Computed values

We ran harmonic transition-state theory on RPBE//rev-vdW-DF2 on the dissociation of adsorbed SiHCl3 into adsorbed SiCl3 and adsorbed H on the Si-terminated (011) surface of PtSi (b < a < c setting) precovered with 15.8 Si per nm² (supercell area of 1.58 nm²) (remark: the saddle has no imaginary mode on a rigid slab; the search may have missed a lower arrangement of the layer; may be too fast, as any rise to the separated fragments isn't counted; the reactant is unbound in this method, so this means little) and found that its log₁₀ of the forward rate constant kf (s⁻¹) at 200 °C is 0.8, its log₁₀ of the forward rate constant kf (s⁻¹) at 300 °C is 2.7 and its log₁₀ of the forward rate constant kf (s⁻¹) at 400 °C is 4.0. We ran transition-state theory on HSE06-D3(BJ)//r2SCAN+rVV10 on the etch step (*Si)2(*SiI)SiI + HF(g) → (*Si)2SiIF + *SiHI (HF breaking the Si-Si dimer bond) on Si(100)-(2×1), with one I on each dimer atom (1.18 nm² cell) (remark: r2SCAN+rVV10 missed its lab check on barriers; a higher saddle may lie on the way; a lower path may exist; includes the strain of a crowded layer) and found that its log10 of the forward rate per vacant site (s⁻¹) from the gas at a reactant partial pressure of 1 Torr and 25 °C is -34.7, its log10 of the forward rate per vacant site (s⁻¹) from the gas at a reactant partial pressure of 1 Torr and 250 °C is -18.6, its log10 of the forward rate per vacant site (s⁻¹) from the gas at a reactant partial pressure of 1 Torr and 600 °C is -9.8, its decadic logarithm of the barrier-crossing rate constant in s⁻¹ from the adsorbed state at 25 °C is -29.3 and its decadic logarithm of the barrier-crossing rate constant in s⁻¹ from the adsorbed state at 250 °C is -11.9.